Within r²SCAN with HSE06 band edges, C on N's site in Ga3AlN4 [Pm] (site 1a at 0.88 0 0.67) is found to have an emission linewidth at 300 K for electron capture by the 0 charge state of 0.39 eV.